Calculated properties

* LuTaO4 in Cmcm, on the lattice of LuVO4: DFT-HSE06 calculated lowest direct bandgap 5.863 eV